DFT results

With r²SCAN+rVV10, we obtain for the ligand transfer O* + Hhfac → O-H* + hfac*, which hands hfac to a top Cu atom (originally bonded to 1 O) on Cu2O (111) surface, no adsorbates (1.24 nm² supercell) a r(O–Cu) for the newly formed bond, product of 1.83 Å and a r(H–O) for the newly formed bond, product of 1.04 Å.